{"compound": "Si", "space_group": "Fd-3m", "system": "ordered alloy with Se on 1 of 16 Si sites, neutral Si15Se cell of symmetry R3m, in tension along [111], other stresses relaxed", "method": "r2SCAN", "remark": "the cell distorts with no load, and only one orientation of that was followed; a metastable form, as the cell has a lower one with no load; on a k-mesh that may miss the band edges", "calculated band gap at 20% tensile strain (highest occupied to lowest unoccupied level, zero if the solute adds carriers) [eV]": 0.00}
{"compound": "AlN", "space_group": "P6₃mc", "system": "cleavage fracture on (101̄1) planes, w-structure, cut plane between atomic layers spaced by 0.39 Å, Al termination on both sides", "method": "r2SCAN", "remark": "on a k-mesh that may miss the band edges", "calculated band gap at a rigid opening of 1.4 Å [eV]": 0.95, "calculated band gap at a rigid opening of 1.9 Å [eV]": 0.00, "calculated band gap at a rigid opening of 2.6 Å [eV]": 0.00, "calculated band gap at a rigid opening of 3.6 Å [eV]": 0.00}
{"compound": "NaCl", "space_group": "Fm-3m", "system": "in tension along [100], other stresses relaxed", "method": "HSE06 on r2SCAN geometries", "remark": "past the first instability in r2SCAN; on a coarse k-mesh that may miss the band edges", "band-gap energy at the highest point of the r2SCAN stress–strain curve [eV]": 6.15}
{"compound": "MgAl₂O₄", "space_group": "Fd3̄m", "system": "cleavage fracture on (311) planes, spinel structure, a cut that shares one atomic plane's atoms between the two sides, O outermost on both sides", "method": "r2SCAN", "remark": "may depend on the slab's thickness; this cut was chosen for its relaxed work, and a flat one may break fewer bonds; on a k-mesh that may miss the band edges", "calculated E_g in the large-separation limit of rigid cleavage [eV]": 0.00}